Simulation summary

* gaseous RhCp(CO)(PH3)⁺, cation of: carbonyl(cyclopentadienyl)(phosphine)rhodium: ωB97M-V//ωB97X-D3(BJ) multiplicity of the electronic ground state 2
* gaseous WH2(HCOO)Cp: ωB97M-V//ωB97X-D3(BJ) ground-state spin multiplicity (2S+1) 1